At the r2SCAN+rVV10 level, a shorted capacitor of polar (Pca21) Hf0.5Zr0.5O2 (001) between Ti-ended TiN(111) electrodes (8 cation planes thick, ordered alloy, rock-salt TiN strained to fit the film, abrupt single-domain model, polarization counted from cubic fluorite, polarized from bottom to top, with one added O atom between cation planes 2 and 3 from the bottom, one per 79 Å², neutral cell) (remark: not checked against measurements; the film became distorted at an interface) shows a distance from the added O to the nearest Zr (after relaxation) of 2.06 Å, a distance from the added O to the nearest O (after relaxation) of 2.26 Å and a distance from the added O to the nearest Hf (after relaxation) of 2.11 Å.